DFT results

* Zr<sub>3</sub>GeO<sub>8</sub> (P-43m, no. 215): SCAN CBM effective mass 2.24 m_e